Simulation summary

DFT-r2SCAN gives a Zn atom (with a share of the trapped electrons; neighbours O at 1.94, 2.00 and 2.16 Å; nearest metal Zn at 2.54 Å; 3.7 Å from the defect) at interstitial H (charge -1; as a hydroxyl; nearest metals Zn at 2.4 Å, Zn at 2.4 Å, Zn at 2.6 Å, Zn at 2.6 Å and Zn at 3.3 Å) in amorphous oxide of Ga and Zn in the atomic ratio 1:5 (remark: not checked against measurements; a learned potential made the glass; it may ionize in a larger cell; metals trap two of the electrons, and in HSE06 such forms are almost never as stable as charge +1; includes a lasting rearrangement of the glass; without the cell's charged background, about 0.2 eV higher per unit of positive charge; with the core hole its sign may differ) an initial-state Zn 1s binding-energy shift (relative to its element's mean in the defect-free film) of 0.46 eV and an initial-state Zn 1s binding-energy shift (relative to the same atom without the defect) of 0.46 eV.
DFT-r2SCAN predicts that copper at the hafnium position in baddeleyite-type hafnium dioxide has a distance from the Cu atom to its nearest neighbour, O (charge +3) of 1.79 Å, a displacement of the Cu atom from the lattice site (charge +3) of 0.87 Å, a distance from the Cu atom to its nearest neighbour, O (charge +2) of 1.80 Å, a displacement of the Cu atom from the lattice site (charge +2) of 0.68 Å, a distance from the Cu atom to its nearest neighbour, O (charge +1) of 1.81 Å and a displacement of the Cu atom from the lattice site (charge +1) of 0.67 Å.
scalar-relativistic r²SCAN predicts that an isolated neutral He–Mg atom pair (CM-frame energies, classical scattering off the repulsive wall of the lowest electronic state found) (remark: not checked against measurements) has a momentum-transfer cross section (at 100 eV) of 1.08 Å², a momentum-transfer cross section (at 300 eV) of 0.407 Å², a momentum-transfer cross section (at 1000 eV) of 0.122 Å² and a momentum-transfer cross section (at 3000 eV) of 0.0347 Å².
HISS gives Si occupying one C site near the interface between (1-100)-oriented 4H-SiC and its SiO2 overlayer (at a depth of 0.2 Å in amorphous SiO2 from interface 1, with 1 O and 3 Si nearest neighbors) (remark: one site in one model; includes a wider rearrangement of the stack; the same calculation in HSE06 missed its lab check) a transition level above valence band of 4H-SiC (+2/+1) of 0.05 eV.
rev-vdW-DF2//r²SCAN+rVV10 predicts that GaEt3 adsorbed on Si(100)-(2×1), with one F on each dimer atom (adsorbed without dissociation, 0.85/nm²) (remark: not checked against measurements; at best metastable, as a reacted form is lower in r2SCAN+rVV10) has an adsorption energy (negative if bound) of -0.49 eV.
DFT-r2SCAN gives interstitial H at the (114)[1-10] symmetric tilt grain boundary in C11b MoSi2 (most stable interstitial site, one solute atom per 0.81 nm²) (remark: not checked against measurements) a segregation energy from an interstitial site in bulk MoSi2 (negative if bound) of -0.89 eV.
r²SCAN+rVV10 predicts that a free-standing (112) film of 8 cation layers cut from tetragonal (P42/nmc) ZrO2 (indexed on a 3.6 × 3.6 × 5.2 Å cell, bare) (remark: the same calculation in HSE06 missed its lab check; it may have no barrier to the lower form; only metastable; the k-mesh can miss a band edge) has an ionisation energy (from the bulk band edge, mean of both faces) of 6.25 eV.
RPBE predicts that a single Ru adatom at a close-packed step of Cu(100) (remark: the adatom is metastable, as it's lower once it enters or rearranges the surface) has an energy at the step's foot relative to the terrace of -0.482 eV.